Calculated properties

Formula	Space group	Method	Result
rhombohedral Cs$_{2}$Mn(CO$_{3}$)$_{2}$	R$\bar{3}$m, no. 166	r2SCAN+U	size of the O NMR quadrupolar coupling C$_{Q}$ 8.34 MHz; highest NQR transition frequency for O 2.23 MHz
AgCoCl4	P2/c	r2SCAN+U+rVV10 shifted to the HSE06 gap	n$_{∞}$ 2.34; ε$_{∞}$ 5.46; real part of the complex refractive index at 589 nm 2.09; long-wavelength birefringence 0.321; 589 nm birefringence 0.581; direct absorption onset at α = 1 μm⁻¹ 1.38 eV
monoclinic C$_{14}$H$_{13}$ClHgN$_{4}$O$_{3}$	Cc, no. 9	r2SCAN+rVV10	average atomic basin volume of mercury from Bader analysis 25.2 Å³; average atomic basin volume of carbon from Bader analysis 9.9 Å³; average atomic basin volume of oxygen from Bader analysis 15.1 Å³; average atomic basin volume of nitrogen from Bader analysis 10.5 Å³; average atomic basin volume of hydrogen from Bader analysis 6.3 Å³; average atomic basin volume of chlorine from Bader analysis 32.1 Å³
monoclinic NaAg$_{2}$SnF$_{8}$	P2/m, no. 10	r2SCAN+rVV10	average volume per atom 14.6 A^3/atom
Mg$_{3}$Al$_{2}$Si$_{3}$O$_{12}$ garnet	-	r²SCAN	ΔE(VB1–VB2) 0.00 eV
Ru5IrGa6	Immm	r²SCAN	average volume per atom 13.5 A^3/atom
WRu4Ga3	R-3m	r²SCAN	number of 4p electrons per gallium atom in filled states 2.1; gallium 4p band centre (filled states only, Fermi level at zero) -4.18 eV
ScUSe3	Cmcm	r²SCAN	number of 3d electrons per scandium atom in filled states 1.7; number of 6d electrons per uranium atom in filled states 2.1; number of 5f electrons per uranium atom in filled states 3.1; uranium 5f band centre (filled states only, Fermi level at zero) -0.64 eV; number of 4p electrons per selenium atom in filled states 4.6; selenium 4p band centre (filled states only, Fermi level at zero) -3.60 eV